| Crystal | Theory | Remark | Zero-point correction to the barrier to pass through the sheet from where it lands [eV] |
|---|---|---|---|
| one Cl atom on isolated single-layer h-BN with a tetravacancy (N + 3 nearest neighbours) whose 6 rim atoms are O-substituted | r2SCAN+rVV10 | a trap on the path costs more to leave; the atom probably desorbs more easily than it passes | 0.02 |